bond-breaking step HCOOH* → CHOH* + O* on bromine-precovered molybdenum (110), 5.3 Br nm⁻², supercell area of 1.12 nm² by harmonic transition-state theory on optB88-vdW//rev-vdW-DF2 (remark: the same calculation in rev-vdW-DF2 missed its lab check on clean surfaces' barriers; the layer rearranges into a higher form than its reference, and a lower one may exist; the barrier may be too high, as the path starts above the reactants' lowest state) → log10 k$_{fwd}$ (s⁻¹) at 200 °C 9.7, log10 k$_{fwd}$ (s⁻¹) at 300 °C 10.3, log10 k$_{fwd}$ (s⁻¹) at 400 °C 10.8
the reaction SiCl2* → SiCl* + Cl* on Ru(0001) by harmonic transition-state theory on r²SCAN+rVV10//rev-vdW-DF2 (remark: the same calculation in rev-vdW-DF2 missed its lab check on barriers) → log10 k$_{fwd}$ (s⁻¹) at 200 °C 11.9, log10 k$_{fwd}$ (s⁻¹) at 300 °C 12.0, log10 k$_{fwd}$ (s⁻¹) at 400 °C 12.1, log10 of the site-normalized backward rate constant in s⁻¹ at unit coverages, 300 °C 4.2, log₁₀ of the surface reaction probability per collision from the gas phase at 300 °C 0.0